DFT-PBEsol run on Hf4Ti2SiGe3 (space group Amm2), -2.4% uniaxial strain along [100] finished: D(E) averaged from about 0.2 eV below to about 0.2 eV above EF = 0.830 states/eV per atom, strain-induced change in total energy = 4.722 meV/atom, σ_uniaxial (tensile > 0) = -3.717 GPa